Computed values

hexagonal B₃C₅Li₄ in #194
functional: r2SCAN
net magnetic moment μ: 0.00 μ_B/atom

K2SnSi3O9·H2O in P21/c
functional: r2SCAN
net magnetic moment μ: 0.00 μ_B/atom

cubic BNb₂Ru₆ in #225
functional: r2SCAN
net magnetic moment μ: 0.00 μ_B/atom

monoclinic BrNdS in #14
functional: r2SCAN
remark: 4f moments left out
net magnetic moment μ: 0.00 μ_B/atom

LiSbO2 in C2/c
functional: r²SCAN+rVV10
net magnetic moment μ: 0.00 μ_B/atom

monoclinic Cs₂SeTe₂ in #9
functional: PBEsol
net magnetic moment μ: 0.00 μ_B/atom

monoclinic MoO₆OsSr₂ in #14
functional: r²SCAN+U
net magnetic moment μ: 0.00 μ_B/atom

T′-La₂O₄Pd
functional: r2SCAN
net magnetic moment μ: 0.00 μ_B/atom

Ge3Si in R-3
functional: r²SCANh
net magnetic moment μ: 0.00 μ_B/atom

trigonal Hf₆Po₂S in #164
functional: r2SCAN
net magnetic moment μ: 0.00 μ_B/atom

Ni11O12 in P3112
functional: r²SCAN+U
net magnetic moment μ: 0.17 μ_B/atom

trigonal COs₆V₂ in #164
functional: r2SCAN
net magnetic moment μ: 0.00 μ_B/atom

orthorhombic CMoN₂Ta₂ in #38
functional: r2SCAN
net magnetic moment μ: 0.00 μ_B/atom

hexagonal KNbSe₂ in #187
functional: r²SCAN+rVV10
net magnetic moment μ: 0.00 μ_B/atom

cubic Al₇Ge₁₆Sr₄ in #218
functional: r2SCAN
net magnetic moment μ: 0.00 μ_B/atom

monoclinic O₆Sc₄Sr in #12
functional: r2SCAN
net magnetic moment μ: 0.00 μ_B/atom

tetragonal In₃O in #139
functional: r2SCAN
net magnetic moment μ: 0.00 μ_B/atom

CsCl-type potassium iodide
functional: r²SCAN+rVV10
net magnetic moment μ: 0.00 μ_B/atom

cubic AuO₃V in #221
functional: r2SCAN
net magnetic moment μ: 0.00 μ_B/atom

orthorhombic Br₂NbO₂Tl in #38
functional: r²SCAN+rVV10
net magnetic moment μ: 0.00 μ_B/atom

monoclinic AlBaGaN₂Na₂O₂ in #10
functional: LDA
net magnetic moment μ: 0.00 μ_B/atom

Zr6NbN8 in P4332
functional: r2SCAN
net magnetic moment μ: 0.00 μ_B/atom

Y2ZrB6 in P6/mmm
functional: r2SCAN
net magnetic moment μ: 0.00 μ_B/atom

trigonal H₂NY₂ in #164
functional: r²SCAN+D4
net magnetic moment μ: 0.00 μ_B/atom

tetragonal NSc₃V₅ in #123
functional: r2SCAN
remark: the magnetic order is undecided
net magnetic moment μ: 0.00 μ_B/atom

cubic AlNb₆Sn in #200
functional: r2SCAN
remark: the magnetic order is undecided
net magnetic moment μ: 0.17 μ_B/atom

Si3C2N6 in R-3c
functional: HSE06
net magnetic moment μ: 0.00 μ_B/atom

tetragonal NbSi₃Tc₄ in #140
functional: r2SCAN
net magnetic moment μ: 0.00 μ_B/atom

TlSn2Sb in P4/mmm
functional: r²SCAN+rVV10
net magnetic moment μ: 0.00 μ_B/atom

KOF in I4mm
functional: r²SCAN+rVV10
net magnetic moment μ: 0.00 μ_B/atom

tetragonal GaLaLi₂S₄ in #121
functional: HSE06
net magnetic moment μ: 0.00 μ_B/atom

tetragonal Si₇Ti₉ in #121
functional: PBEsol
net magnetic moment μ: 0.00 μ_B/atom